DFT results

a Si dangling bond (backed by two Si and one O) with added H near the interface of Al2O3/SiO2 on Si(001), 0.6 Å into the Si from interface 1, the upper (001) face of Si against SiO2
functional: r2SCAN
remark: one site in one model; a lower structure may be missing; the same calculation in HSE06 missed its lab check
H binding energy for a Fermi level at the top of the Si valence band, measured from interstitial H lying 6.5 Å into the Si (positive means bound): 2.36 eV
E<sub>bind</sub> w.r.t. interstitial H lying 6.5 Å into the Si (mid-gap Fermi energy in Si, positive for exothermic binding): 2.74 eV
H binding energy referenced to an interstitial site 6.5 Å inside the Si (Fermi energy at the CBM of Si, positive if favorable): 2.67 eV